Calculated properties

When Rb2V2Br5Cl in Amm2 is calculated with r2SCAN (remark: not the ground state; doubtful), the average electron effective mass is 2.04 m_e.
We ran r2SCAN+D3(BJ)-ATM on In4BAs2PSb2 in Cm, No. 8 (-0.8% equibiaxial strain in (001)) (remark: doubtful: the gap is so narrow that the bands may be crossed or inverted) and found that its computed Eg is 0.12 eV.
When BeZn2S3 in P3m1 is calculated with HSE06, the computed direct band gap is 4.018 eV and the directionally averaged hole effective mass (harmonic mean) is 0.453 m_e.
We ran r2SCAN on GaAlS3 in Cc (+1.5% uniaxial strain along [001]) and found that its lowest zone-centre optic mode frequency (negative when imaginary) is 83.43 cm-1, its ⟨ε∞⟩ is 4.938 and its static refractive index n(0) averaged over directions is 2.222.
We ran PBEsol on BaPbHf2O6 in Imm2, No. 44 and found that its shear modulus (VRH average) is 71.68 GPa, its E_VRH is 185.2 GPa, its Poisson's ratio (Voigt–Reuss–Hill average) is 0.291, its vL (polycrystal) is 5.128 km/s and its polycrystalline transverse sound velocity is 2.782 km/s.
When AgAuTlBiCl6 in R3 is calculated with PBEsol, the E_f is -0.68 eV per atom.
When Ga2S2Te in I41md, No. 109 is calculated with GW (G0W0 from PBE), the computed Eg is 3.36 eV.
Experimentally, SiO2 (tridymite) has a refractive index of 1.47 (at 589 nm). Experimentally, SiO2 (α-quartz, P3121) has an exciton binding energy of 0.6 eV (single crystal, approximate, absorption edge minus first exciton peak). We ran HSE06+BSE on silicon(IV) oxide in C2221, No. 20 and found that its ground-state direct-exciton binding energy is 1.295 eV and its BSE refractive index at 589 nm is 1.541.